Calculated properties

compound  space group  system  functional  remark  bulk modulus [GPa]  observed
TiSi3C4  P3m1  -  PET-OMAD-S (machine-learned potential)  -  195  -
SnGaIr₂  P6̄m2  -  PET-OMAD-S (machine-learned potential)  -  165  -
LiAgPtSn  F-43m  -  MACE-MPA-0 (machine-learned potential)  -  89  -
ordered HgS₀.₅Se₀.₅  Cm  -  MACE-MPA-0 (machine-learned potential)  -  43  -
MnMgSe₂  I4₁/amd  -  SevenNet-0 (machine-learned potential)  -  63  -
Au₅Ni₃  P4mm  -  EAM (force field)  -  150  -
AgAl5Te8  F-43m  -  PET-MAD-S 1.6 (machine-learned potential)  -  55  -
CrZrHf₂C₄  C2/m  -  PET-OMat-S (machine-learned potential)  -  221  -
Sc3Y2N5  I4/mmm  -  PET-OMAD-S (machine-learned potential)  -  180  -
Ni₂PtFe  Fm3̄m  -  EAM (force field)  -  206  -
B1 ScP  -  -  MACE-MPA-0 (machine-learned potential)  -  102  -
Sn₂CdMgO₆  R3  -  SevenNet-l3i5 (machine-learned potential)  -  132  -
GaSc₂YN₄  P4/mmm  keeping the YSc₂InN₄ lattice  MACE-MPA-0 (machine-learned potential)  -  141  -
Zn₂BeS₂Se  Imm2  -  DFT-PBEsol  -  79  -
Sn₂WZrS₈  C2/m  -  MACE-MPA-0 (machine-learned potential)  -  38  -
Heusler InCu₂Y  Fm3̄m  -  SevenNet-l3i5 (machine-learned potential)  -  85  -
Te  P3₁21  -  DFT (LDA)  -  41  bulk modulus = 24 GPa
BaSrMn2O6  Fm-3m  -  PET-OMat-S (machine-learned potential)  not the ground state  111  -
half-Heusler FeNbSb  -  -  BLYP  -  146  -
InSc₂YN₄  P2/m  -  DFT (r2SCAN)  -  191  -
AlBAs₂  P4̄m2  -  DFT-PBE  -  89  -
Cd₂PdPt  C2/m  -  PET-OMAD-S (machine-learned potential)  -  138  -
PbZnSSe  R3m  -  PET-OMAD-S (machine-learned potential)  -  66  -
TiNiSi  F-43m  -  DFT-PBE  -  159  -